We ran PW91 on the Co2NiGe2(11-20) surface (P3m1) (3.8 Å film) and found that its density of states within about 0.2 eV of the Fermi level is 1.182 states/eV per atom.
When the B2 FeCo(110) surface (5.9 Å film) is calculated with DFT (PBEsol) (remark: doubtful), the density of states within about 0.2 eV of the Fermi level is 0.764 states/eV per atom.